Computed values

Formula, Space group, Functional, Result
ReTiS₂Te₂, #156, rVV10, elastic constant C33 51.54 GPa; elastic constant C44 7.28 GPa; Poisson's ratio (Hill average) 0.365
AlNbZrC, #187, DFT-PBEsol, elastic constant C33 263.1 GPa; elastic constant C44 117.0 GPa; Poisson's ratio (Hill average) 0.233; longitudinal speed of sound in a polycrystal 7.066 km/s; transverse speed of sound in a polycrystal 4.171 km/s; elastic Debye temperature 551.9 K
CdHfN2, R-3m, DFT (LDA), elastic constant C33 315.8 GPa; elastic constant C44 33.40 GPa; Poisson's ratio (Hill average) 0.336
CuYOTe, #129, DFT-PBEsol, elastic constant C33 106.3 GPa; elastic constant C44 24.02 GPa; Poisson's ratio (Hill average) 0.317; longitudinal speed of sound in a polycrystal 4.367 km/s; transverse speed of sound in a polycrystal 2.262 km/s; elastic Debye temperature 287.6 K